Computed values

r2SCAN run on tetragonal Pd5InAs (P4/mmm) finished: volume = 16.2 Å³ per atom